Simulation summary

| Formula | Space group | System | Theory | Volume per atom [Å^3/atom] |
|---|---|---|---|---|
| AuAl8 | I4/mmm, #139 | -0.75% biaxial strain in the (100) plane | PBEsol | 16.0 |